DFT results

Compound; Space group; Method; Lattice vibrational free energy at 50 K [meV/atom]; Lattice vibrational free energy at 100 K [meV/atom]; Lattice vibrational free energy at 200 K [meV/atom]; Lattice vibrational free energy at 298 K [meV/atom]; Lattice vibrational free energy at 600 K [meV/atom]; Lattice vibrational free energy at 1000 K [meV/atom]
CaAlB3O7; Cmme; r²SCAN; 112; 112; 108; 100; 48; -69
HfPN3; C2/c; r²SCAN; 95; 94; 87; 75; 8; -133
AuF; P21/m; r2SCAN+rVV10; 37; 33; 14; -14; -143; -373
monoclinic WHfCa2O6; P21/c, No. 14; r2SCAN+U; 60; 59; 49; 31; -60; -238
monoclinic Mn2Na3SbO6; C2/m, No. 12; r2SCAN+U; 57; 56; 47; 30; -62; -239
scheelite-type sodium pertechnetate; -; r²SCAN; 68; 65; 52; 30; -70; -257
triclinic NbGd3O7; P-1, No. 2; r²SCAN; 58; 56; 45; 26; -71; -256
Tl2CS3; C2/c; r2SCAN+rVV10; 43; 35; 8; -29; -180; -436
trigonal V2FeAg2KO8; P-3, No. 147; r2SCAN+U; 60; 57; 43; 21; -85; -280
orthorhombic ReNaKH9; Pnma, No. 62; r²SCAN; 168; 167; 159; 147; 88; -30
trigonal Be2CaP2; P-3m1, No. 164; r²SCAN; 60; 59; 51; 36; -50; -220
CaCo2As2; I4/mmm; r²SCAN; 34; 32; 16; -11; -135; -358
tetragonal Ru2CaAs2; I4/mmm, No. 139; r²SCAN; 33; 30; 14; -14; -141; -368
orthorhombic C4H2O3; P212121, No. 19; r2SCAN+rVV10; 171; 169; 161; 148; 87; -35
orthorhombic SrBaSi; Pnma, No. 62; r²SCAN; 20; 12; -16; -56; -224; -506
trigonal Zn7CaO8; P3m1, No. 156; r²SCAN; 58; 56; 45; 26; -70; -254
BaSrMg2F8; I-4; r²SCAN; 46; 43; 28; 4; -111; -320
orthorhombic MgBa2SbAs; Cmc21, No. 36; r2SCAN+rVV10; 21; 14; -14; -53; -217; -494
orthorhombic IrLa3; Pnma, No. 62; r²SCAN; 12; 1; -36; -85; -279; -598
orthorhombic Rb2Pt(CN)4 (rubidium tetracyanoplatinate); Imma, No. 74; r²SCAN; 87; 82; 64; 38; -78; -283
TlAcI; R-3m; r2SCAN+rVV10; 12; 1; -35; -84; -278; -595
zinc-blende silver iodide; -; r2SCAN+rVV10; 10; -3; -44; -97; -304; -639
monoclinic ZnAsF5; C2/c, No. 15; r²SCAN; 48; 44; 30; 6; -107; -315
monoclinic LiCu(SO4)F (lithium copper fluorosulfate); C2/c, No. 15; r²SCAN; 81; 80; 70; 54; -29; -193